Calculated properties

HSE06 on r²SCAN geometries gives an O atom (bonded to 1 In, 2 Ga and 1 Zn; 3.86 Å from the defect) at interstitial H (charge -1; as H on metal; nearest metals Zn at 1.7 Å, In at 1.9 Å, Ga at 2.9 Å, In at 3.1 Å and Ga at 3.5 Å) in amorphous InGaZnO4 generated with a cooling rate of 270 K/ps (remark: such values missed their lab check; a learned potential made the glass; usually not the lowest form at this charge; includes a lasting rearrangement of the glass) a quadrupole coupling C_Q of ¹⁷O of 2.90 MHz.